Computed values

Calculations on He_{i} in cubic purple plague [Fm-3m] (He dissolved from He gas into its most stable position, adjacent to 8 Al and 6 Au) with r2SCAN+rVV10 on rescaled r2SCAN geometries (remark: not checked against measurements) yield a solution energy (without zero-point energy) of 1.05 eV and a solution energy (with zero-point energy from r2SCAN) of 1.14 eV.

Calculations on Pt_{i} in cubic hafnium carbide [Fm-3m] with PBEsol on r2SCAN geometries (remark: not checked against measurements; it pushes an atom of C off its site) yield a solution energy (against bulk Pt) of 6.90 eV.

Calculations on Ir interstitial in a-Y2O3 (in charge state -1, EF = (E_VBM + E_CBM)/2, averaged over the most favourable site per cell) with DFT (r2SCAN) (remark: not checked against measurements; a learned potential made the glass) yield a solution energy (against bulk Ir) of 3.05 eV and a solution energy (against a free Ir atom) of -4.06 eV.

Calculations on Br_{i} in orthorhombic titanium disilicide [Cmcm] (ground-state site, kick-out geometry with Br on the Si site, Br neighbors: 6 Ti and 7 Si, matrix Si shifted off-lattice, Br source: HBr, by-product: H2) with PBEsol on rescaled r2SCAN geometries (remark: not checked against measurements; the lowest interstitial has a host atom off its site, which may take a high barrier to reach) yield a solution energy (without zero-point energy) of 7.72 eV and a solution energy (with zero-point energy from r2SCAN) of 7.72 eV.

Calculations on Fe_{Al} in cubic platinum dialuminide [Fm-3m] (rich limits from the elemental reference phases or the onset of spontaneous vacancy formation, neglecting secondary compound phases) with DFT (r2SCAN) (remark: not checked against measurements) yield a solution energy (Pt-rich, Fe from bulk Fe) of 0.23 eV and a solution energy (Al-rich, Fe from bulk Fe) of 1.68 eV.

With RPBE on r2SCAN geometries, we obtain for Sn on Sc's site in ScAl [Pm-3m] (rich limits set by the pure elements or spontaneous vacancies, ignoring other compounds) (remark: not checked against measurements; may not be converged with the cell's size) a solution energy (Sc-rich, Sn from bulk Sn) of 1.40 eV and a solution energy (Al-rich, Sn from bulk Sn) of 0.54 eV.

With DFT (r2SCAN), we obtain for Rh_{Ta} in hexagonal Ta5N6 [P6_3/mcm] (lowest-energy inequivalent site) (remark: not checked against measurements; the ideal crystal is unstable in this method) a solution energy (against bulk Rh and bulk Ta) of 2.87 eV.

Calculations on Cd_{Ru} in cubic RuTi [Pm-3m] with RPBE on r2SCAN geometries (remark: not checked against measurements) yield a solution energy (against bulk Cd and bulk Ru) of 2.56 eV.

Calculations on Pd_{i} in hexagonal molybdenum monocarbide [P-6m2] with DFT (r2SCAN) (remark: not checked against measurements; it pushes an atom of C off its site) yield a solution energy (against bulk Pd) of 9.56 eV.

With r2SCAN on r2SCAN+rVV10 geometries, we obtain for one N2 molecule in non-crystalline GeS2 (site of lowest insertion energy in one supercell, nearest atom of the unperturbed glass 3.32 Å from its center, tightest contact N–S 3.13 Å) (remark: not checked against measurements; a learned potential made the glass) a solution energy (from the free gas, negative if bound) of 0.01 eV.

With r2SCAN+rVV10 on r2SCAN geometries, we obtain for an isolated Ni atom dissolved in sp²-bonded a-BN (for q = 0, averaged over cells with only the lowest-energy site of each counted) (remark: not checked against measurements; the glass is a bond-switching model; the glass settled further in some cells) a solution energy (against bulk Ni) of 1.01 eV and a solution energy (against a free Ni atom) of -3.84 eV.

With r2SCAN+rVV10 on rescaled r2SCAN geometries, we obtain for the V_N–F complex in tetragonal Ta4N5 [I4/m] (energetically preferred N site, F adjacent to 4 Ta and 12 N, includes forming the vacancy, F2 gas as the fluorine source, removed atom going to pure nitrogen) (remark: not checked against measurements) a solution energy (without zero-point energy) of -0.16 eV and a solution energy (with zero-point energy from r2SCAN) of -0.15 eV.

With PBEsol on rescaled r2SCAN geometries, we obtain for C trapped at a vacancy of O in IrO2 [P42/mnm] (C next to 3 Ir and 1 O, including the vacancy's formation, C taken from CH4 with release of H2, removed O referred to the pure element) (remark: not checked against measurements) a solution energy (without zero-point energy) of 4.26 eV and a solution energy (with zero-point energy from r2SCAN) of 3.75 eV.

With RPBE on r2SCAN geometries, we obtain for Sb_{N} in tetragonal dititanium nitride [P4_2/mnm] (remark: not checked against measurements) a solution energy (against bulk Sb and N2) of 8.11 eV.

Calculations on Ta_{Os} in hexagonal osmium [P6_3/mmc] with PBEsol on r2SCAN geometries (remark: not checked against measurements) yield a solution energy (against bulk Ta) of -0.66 eV.

Calculations on Bi_{C} in cubic tantalum carbide [Fm-3m] (rich limits from the elemental reference phases or the onset of spontaneous vacancy formation, neglecting secondary compound phases) with PBEsol on r2SCAN geometries (remark: not checked against measurements; may not be converged with the cell's size) yield a solution energy (Ta-rich, Bi from bulk Bi) of 9.76 eV and a solution energy (C-rich, Bi from bulk Bi) of 10.18 eV.

Calculations on Si_{Ta} in hexagonal Ta2AlC [P6_3/mmc] with optB86b-vdW on r2SCAN geometries (remark: not checked against measurements) yield a solution energy (against bulk Si and bulk Ta) of 3.63 eV.

With DFT (r2SCAN), we obtain for W on Si's site in Ni2Si [Pnma] (rich limits set by the pure elements or spontaneous vacancies, ignoring other compounds) (remark: not checked against measurements) a solution energy (Ni-rich, W from bulk W) of 1.35 eV and a solution energy (Si-rich, W from bulk W) of 2.93 eV.

Calculations on the V_N–F complex in orthorhombic molybdenum mononitride [Pnma] (F coordinated by 6 Mo and 2 N, vacancy formation energy included, F referenced to F2 gas and removed N to elemental N) with RPBE on rescaled r2SCAN geometries (remark: not checked against measurements; the defect's cell may have distorted, which slightly raises its energy) yield a solution energy (without zero-point energy) of 0.20 eV and a solution energy (with zero-point energy from r2SCAN) of 0.23 eV.

Calculations on P bound to the V vacancy in hexagonal vanadium disilicide [P6_222] (P neighbors: 8 Si + 4 V, one Si relocated (Si site → V site), incl. vacancy formation energy, μ(P) from PH3 (reactant) and H2 (product), μ(V) from elemental V) with RPBE on rescaled r2SCAN geometries (remark: not checked against measurements) yield a solution energy (without zero-point energy) of 4.13 eV and a solution energy (with zero-point energy from r2SCAN) of 3.96 eV.

Calculations on one triplet O2 molecule in non-crystalline Al3O3N (site of lowest insertion energy in one supercell, nearest atom of the unperturbed glass 2.15 Å from its center, tightest contact O–Al 1.95 Å) with PBE0-D3(BJ) on r2SCAN+rVV10 geometries (remark: not checked against measurements; a learned potential made the glass; bonds of the glass change; the search can miss sites where the gas takes an electron or reacts; the gas is partly an ion, which semilocal DFT favours; some of the gas's spin passes to the glass) yield a solution energy (from the free gas, negative if bound) of 1.40 eV.

Calculations on Ti interstitial in a-SiO2 (in charge state +3, EF = (E_VBM + E_CBM)/2, averaged over the most favourable site per cell) with DFT (r2SCAN) (remark: not checked against measurements; a learned potential made the glass) yield a solution energy (against bulk Ti) of 3.60 eV and a solution energy (against a free Ti atom) of -1.04 eV.

With r2SCAN+rVV10 on rescaled r2SCAN geometries, we obtain for the V_Nb–P complex in hexagonal niobium disilicide [P6_222] (P in a Nb vacancy surrounded by 4 Nb and 9 Si, Si host atoms displaced from ideal sites, vacancy creation included, P supplied by PH3 decomposition to H2, removed Nb to pure Nb) (remark: not checked against measurements) a solution energy (without zero-point energy) of 4.51 eV and a solution energy (with zero-point energy from r2SCAN) of 4.32 eV.

With PBEsol on r2SCAN geometries, we obtain for Mo on Nb's site in Nb4N3 [I4/mmm] (the lowest of the inequivalent sites, rich limits set by the pure elements or spontaneous vacancies, ignoring other compounds) (remark: not checked against measurements) a solution energy (Nb-rich, Mo from bulk Mo) of 0.99 eV and a solution energy (N-rich, Mo from bulk Mo) of -1.04 eV.